CuPt-ordered InGaSb2 (R3m), +2.4% uniaxial strain along [0001]
functional: DFT (PBE)
cell length a: 4.525 Å
lattice parameter c: 22.84 Å
ρ$_{calc}$: 5.264 g/cm³
average nearest-neighbor distance: 2.762 Å
shortest bond length from In to its first coordination sphere: 2.833 Å
distance from In to its farthest first-shell neighbor: 2.908 Å

tetragonal CsO$_2$, -3.6% equibiaxial strain in (001)
functional: DFT (PBEsol)
cell length a: 4.168 Å
lattice parameter c: 7.192 Å
ρ$_{calc}$: 4.384 g/cm³
average nearest-neighbor distance: 1.868 Å
shortest bond length from Cs to its first coordination sphere: 2.926 Å
distance from Cs to its farthest first-shell neighbor: 3.022 Å
lab value: unstrained CsO2 (tetragonal, I4/mmm): a = 6.28 Å (powder X-ray diffraction), density 3.77 g/cm³ (298 K)

TiSi$_3$C$_4$ (P$\bar{4}$m2)
functional: DFT (PBEsol)
cell length a: 3.127 Å
lattice parameter c: 8.982 Å
ρ$_{calc}$: 3.406 g/cm³
average nearest-neighbor distance: 1.907 Å

ScTl$_3$V$_2$O$_8$ (P$\bar{3}$m1)
functional: PBE+U
cell length a: 5.811 Å
lattice parameter c: 7.787 Å

Mg$_5$ZnO$_6$ (Cmmm), +0.5% equibiaxial strain in (001)
functional: DFT (PBEsol)
cell length a: 4.243 Å
lattice parameter b: 12.73 Å
lattice parameter c: 4.206 Å
ρ$_{calc}$: 4.136 g/cm³
average nearest-neighbor distance: 2.103 Å
shortest bond length from Zn to its first coordination sphere: 2.103 Å

NiAs-type AlP, +0.5% equibiaxial strain in (0001)
functional: DFT (PBEsol)
cell length a: 3.588 Å
lattice parameter c: 5.742 Å
ρ$_{calc}$: 3.007 g/cm³
average nearest-neighbor distance: 2.520 Å
shortest bond length from P to its first coordination sphere: 2.520 Å
distance from P to its farthest first-shell neighbor: 2.520 Å
lab value: unstrained AlP (cubic, F-43m): density 2.4 g/cm³ (300 K)

trigonal Se (P3$_2$21)
functional: PBE+D3(BJ)
cell length a: 4.060 Å
lattice parameter c: 5.136 Å
ρ$_{calc}$: 5.366 g/cm³
average nearest-neighbor distance: 2.444 Å
shortest Se–X distance (X any atom): 2.444 Å
lab value: a = 4.364, c = 4.959 Å (trigonal A8, 298 K), density 4.8 g/cm³ (hexagonal, 300 K)

CdGeAs$_2$ (Aem2), +1.6% equibiaxial strain in (100)
functional: r2SCAN meta-GGA
cell length a: 8.336 Å
lattice parameter b: 8.517 Å
lattice parameter c: 11.74 Å
ρ$_{calc}$: 5.336 g/cm³
average nearest-neighbor distance: 2.479 Å
shortest bond length from Cd to its first coordination sphere: 2.616 Å
lab value: unstrained CdGeAs2 (chalcopyrite, I-42d): density 5.6 g/cm³ (pycnometric)

ordered In$_{0.5}$Ga$_{0.5}$N (Cm), -2.25% equibiaxial strain in (010)
functional: DFT (PBEsol)
cell length a: 12.09 Å
lattice parameter b: 3.412 Å
lattice parameter c: 7.828 Å
ρ$_{calc}$: 6.793 g/cm³
average nearest-neighbor distance: 1.979 Å
shortest bond length from N to its first coordination sphere: 1.914 Å

Li$_8$SiGeO$_8$ (Amm2), -1.6% strain applied along the [010] axis
functional: DFT (PBEsol)
cell length a: 5.989 Å
lattice parameter b: 7.545 Å
lattice parameter c: 7.334 Å
ρ$_{calc}$: 2.848 g/cm³
average nearest-neighbor distance: 1.804 Å
shortest bond length from Si to its first coordination sphere: 1.646 Å

Hf$_2$ZrTi$_2$S$_{10}$, nanosheet, uniaxially strained in-plane by +0.5%, normal to a shortest lattice vector
functional: DFT (PBEsol)
cell length a: 6.086 Å
lattice parameter b: 17.66 Å
average nearest-neighbor distance: 2.451 Å
thickness between the outermost atoms: 2.885 Å
shortest bond length from S to its first coordination sphere: 2.428 Å
distance from S to its farthest first-shell neighbor: 2.543 Å

Cu$_5$NiF$_8$ (R$\bar{3}$m)
functional: PBE+U
cell length a: 6.224 Å
lattice parameter c: 16.29 Å

Cs$_2$Mn$_2$Pb$_2$O$_7$ (P$\bar{3}$m1)
functional: PBE+U
cell length a: 6.066 Å
lattice parameter c: 8.784 Å

Mn$_2$Pt$_3$C (P4$_3$32)
functional: DFT (PBE)
cell length a: 6.844 Å

Li$_2$AgNiO$_3$ (Pm)
functional: PBE+U
cell length a: 8.500 Å
lattice parameter b: 4.212 Å
lattice parameter c: 8.572 Å
conventional unit cell angle β: 90.10 °

Ti$_3$MoSi$_3$Ge (Pm), -1.5% equibiaxial strain in (001)
functional: DFT (PBE)
cell length a: 4.942 Å
lattice parameter b: 3.575 Å
lattice parameter c: 7.142 Å
ρ$_{calc}$: 5.542 g/cm³
average nearest-neighbor distance: 2.474 Å
shortest bond length from Mo to its first coordination sphere: 2.550 Å